{"compound": "MnO", "space_group": "P63/mmc", "system": "start: HSE06", "method": "spin-polarised G₀W₀@HSE06", "energy of the lowest unoccupied d state relative to the CBM (G0W0 on HSE06) [eV]": 2.91}
{"compound": "SrMgZnBi2", "space_group": "P3m1", "method": "HSE06+D3", "ΔHf [eV/atom]": -0.58}
{"compound": "At4 Be1 In2", "space_group": "P21, no. 4", "method": "DFT-HSE06", "calculated bandgap energy [eV]": 2.41}
{"compound": "Fe5 Li2 S8", "space_group": "P2, no. 3", "method": "r2SCAN+rVV10", "net spin moment [μ_B/atom]": 0.27}